First-principles data

Crystal & Theory & Remark & Calculated Tauc gap [eV] & Refractive index at 633 nm \\
\hline
amorphous silicon magnesium phosphorus oxide (Si$_{0.62}$Mg$_{0.29}$P$_{0.09}$O$_{1.755}$) & r2SCAN with HSE06's shift & a learned potential made the glass & 6.56 & 1.531 \\